According to r2SCAN, the N<sub>O</sub>–H<sub>i</sub> center in magnesium oxide (Fm-3m) (charge +1, Cs but nearly C3v symmetry, atom: the defect's H, with 1 N and 3 Mg as neighbours) has a H···O distance to the nearest acceptor that the N–H bond points toward of 2.17 Å, a N···O distance to the nearest acceptor that the N–H bond points toward of 2.93 Å and a ∠N–H···O (nearest acceptor faced by N–H) of 130 degrees.